Computed values

BLYP predicts that Ir substituting for Sr in cubic SrTiO3 (Pm-3m) (1 in 8) (remark: doubtful: it includes the strain energy of another functional's geometry) has a ΔE_sub of 11.07 eV.
PET-OMat-S (machine-learned potential) gives a gallium atom occupying an aluminum lattice site in L21 ZrCo₂Al (1 of 8 replaced) a ΔE_sub of 0.33 eV.
WC gives a chlorine atom occupying a nitrogen lattice site in zinc-blende GaN (F-43m, No. 216) (1 of 16 replaced) (remark: doubtful: it includes the strain energy of another functional's geometry) a ΔE_sub of 3.67 eV.
hybrid DFT (HSE06) predicts that Sn substituting for As in In2GaP2As (P-3m1) (1 in 4) (remark: doubtful) has a ΔE_sub of 0.41 eV.
DFT (r2SCAN) predicts that a magnesium atom occupying a tin lattice site in fluorite-type PtSn₂ (Fm-3m, No. 225) (1 of 16 replaced) (remark: doubtful) has a ΔE_sub of -1.23 eV.
r2SCAN+D3(BJ)-ATM predicts that a chlorine atom occupying a fluorine lattice site in F1 H2 O1 Rb1 (Pnma, No. 62) (1 of 8 replaced) has a ΔE_sub of 1.90 eV.
r2SCAN+rVV10+SOC predicts that Se substituting for Sb (site 2 of 3) in In4Ga3Sb7 (R3) (1 in 14) (remark: doubtful: it includes the strain energy of another functional's geometry) has a ΔE_sub of -0.24 eV.
DFT-PBEsol predicts that an antimony atom occupying a phosphorus lattice site (6-fold site) in Hf1 P2 Sr1 (R3m, No. 160) (1 of 14 replaced) has a ΔE_sub of 1.45 eV.
rev-vdW-DF2 predicts that Mo substituting for W in TaWSe4 (P-6m2) (1 in 4) has a ΔE_sub of -0.41 eV.
DFT-PBEsol gives Ge substituting for Si (9-fold site) in Zr5Si3 (Fmmm) (1 in 12) a ΔE_sub of 0.22 eV.
DFT-PBEsol predicts that a gallium atom occupying an aluminum lattice site in Al2 Hf1 Pd4 Ti1 (P-6m2, No. 187) (1 of 8 replaced) has a ΔE_sub of 0.28 eV.
DFT (LDA) predicts that an antimony atom occupying a silicon lattice site in Fe2 Ge1 Si1 (P4/mmm, No. 123) (1 of 8 replaced) (remark: doubtful: it includes the strain energy of another functional's geometry) has a ΔE_sub of 2.86 eV.
SCAN+rVV10 predicts that a bromine atom occupying a tellurium lattice site (next to 3 K, 1 Sc and 2 Y) in K2 Sc1 Te4 Y1 (P2/m, No. 10) (1 of 16 replaced) (remark: doubtful: it includes the strain energy of another functional's geometry) has a ΔE_sub of -0.38 eV.
r2SCAN+D3(BJ) gives Al substituting for Sn (next to 4 S and 2 Se) in Hf2Sn2S7Se (Pm) (1 in 4) a ΔE_sub of -0.70 eV.
SevenNet-l3i5 (machine-learned potential) predicts that Sb substituting for P in Cu2PS4 (I-42m) (1 in 8) has a ΔE_sub of 1.03 eV.
rev-vdW-DF2 predicts that a magnesium atom occupying a niobium lattice site (11-fold site) in Nb5 Si3 (Fmmm, No. 69) (1 of 20 replaced) (remark: doubtful: it includes the strain energy of another functional's geometry) has a ΔE_sub of 1.82 eV.
LAK predicts that a zinc atom occupying a magnesium lattice site (site 1 of 2) in Ca1 Mg6 Y1 (P4/mmm, No. 123) (1 of 24 replaced) (remark: doubtful: it includes the strain energy of another functional's geometry) has a ΔE_sub of -0.05 eV.
hybrid DFT (HSE06) gives a bismuth atom occupying an antimony lattice site in Ca1 Pt1 Sb1 (Pnma, No. 62) (1 of 8 replaced) a ΔE_sub of 0.63 eV.
PET-OMat-S (machine-learned potential) gives an arsenic atom occupying a niobium lattice site in beta-Nb₂C (1 of 18 replaced) a ΔE_sub of 3.10 eV.
r2SCAN+D3(BJ)-ATM gives a sulfur atom occupying a carbon lattice site in cubic TaC (1 of 27 replaced) (remark: doubtful: it includes the strain energy of another functional's geometry) a ΔE_sub of 1.27 eV.
BEEF-vdW predicts that a magnesium atom occupying a zinc lattice site in Ta1 Ti2 Zn6 (P6/mmm, No. 191) (1 of 18 replaced) (remark: doubtful: it includes the strain energy of another functional's geometry) has a ΔE_sub of 0.72 eV.
MS-B86bl predicts that a bismuth atom occupying a tungsten lattice site (15-fold site) in Si3 W5 (C2/c, No. 15) (1 of 20 replaced) (remark: doubtful: it includes the strain energy of another functional's geometry) has a ΔE_sub of 4.43 eV.
hybrid DFT (HSE06) predicts that an aluminum atom occupying a silicon lattice site (next to 4 Si) in Ge1 Si2 (Pmna, No. 53) (1 of 16 replaced) (remark: doubtful: it includes the strain energy of another functional's geometry) has a ΔE_sub of 0.98 eV.
MACE-MPA-0 (machine-learned potential) predicts that a phosphorus atom occupying a selenium lattice site (site 2 of 2) in Ba5 S1 Se4 (Immm, No. 71) (1 of 20 replaced) has a ΔE_sub of 2.40 eV.